Formula	Case	Method	Remark	Cu 2p3/2 core-level binding energy relative to E_F (calibrated against one experimental peak) [eV]	ΔBE(Cu 2p3/2) vs. the substrate peak [eV]	Initial-state contribution to the Cu 2p3/2 core-level shift relative to the substrate peak [eV]	Final-state component of the Cu 2p3/2 CLS (referenced to the substrate line) [eV]
adsorbate-free Cu(111)	surface Cu atom (bonded to 9 Cu, and to F of the adsorbate; level with the adsorbate-free surface's top heavy atom; one of 3 alike) beside reacted FNO (split into F (on Cu) and NO (on Cu)), coverage 1.14 per nm²	r²SCAN ΔSCF on r²SCAN+rVV10 geometries	its lab check passed, but had no case like this; other products may be lower	932.36	-0.45	-0.51	0.06